According to r²SCAN, SrAgF5 (space group C2/c, monoclinic) has a highest phonon frequency of 563 cm-1, a highest longitudinal phonon frequency at gamma of 562 cm-1, a mean phonon frequency of 222 cm-1, a Debye temperature of the mean phonon frequency of 425 K, a widest phonon gap of 41 cm-1 and a zero point energy of 41.2 meV/atom.
According to r²SCAN, Sr5(PO4)3Cl (space group P63/m, hexagonal) has a highest phonon frequency of 1102 cm-1, a mean phonon frequency of 406 cm-1, a Debye temperature of the mean phonon frequency of 780 K, a widest phonon gap of 344 cm-1, a zero point energy of 75.6 meV/atom and an isochoric specific heat at 298 K of 0.499 J/(g K).
According to r²SCAN, YHf2F11 (space group Ibam, orthorhombic) has a highest phonon frequency of 679 cm-1, a mean phonon frequency of 278 cm-1, a Debye temperature of the mean phonon frequency of 534 K, a widest phonon gap of 50 cm-1, a zero point energy of 51.8 meV/atom and an isochoric specific heat at 298 K of 0.448 J/(g K).
At the r²SCAN level, SiO2 (space group Cc, monoclinic) shows a highest phonon frequency of 1277 cm-1, a highest longitudinal phonon frequency at gamma of 1277 cm-1, a mean phonon frequency of 565 cm-1, a Debye temperature of the mean phonon frequency of 1083 K, a widest phonon gap of 234 cm-1 and a zero point energy of 105.0 meV/atom. Experimentally, SiO2 (alpha-quartz, P3121) has a Debye temperature of 572 K (single crystal, 298 K, from elastic constants).
According to r²SCAN, L21 Pd2MnAl has a highest phonon frequency of 284 cm-1, a mean phonon frequency of 169 cm-1, a Debye temperature of the mean phonon frequency of 325 K, a widest phonon gap of 33 cm-1, a zero point energy of 31.5 meV/atom and an isochoric specific heat at 298 K of 0.318 J/(g K).
At the r2SCAN+rVV10 level, ordered HfSe1.5S0.5 (space group Pmn21, orthorhombic) shows a highest phonon frequency of 301 cm-1, a highest longitudinal phonon frequency at gamma of 301 cm-1, a mean phonon frequency of 158 cm-1, a Debye temperature of the mean phonon frequency of 304 K, a widest phonon gap of 0 cm-1 and a zero point energy of 29.4 meV/atom.
According to r²SCAN, RbBF4 (space group Pnma, orthorhombic) has a highest phonon frequency of 1170 cm-1, a highest longitudinal phonon frequency at gamma of 1170 cm-1, a mean phonon frequency of 390 cm-1, a Debye temperature of the mean phonon frequency of 747 K, a widest phonon gap of 249 cm-1 and a zero point energy of 72.4 meV/atom.
According to r2SCAN+rVV10, Rb3BP2 (space group C2/c) has a highest phonon frequency of 1172 cm-1, a highest longitudinal phonon frequency at gamma of 1172 cm-1, a mean phonon frequency of 201 cm-1, a Debye temperature of the mean phonon frequency of 385 K, a widest phonon gap of 625 cm-1 and a zero point energy of 37.3 meV/atom.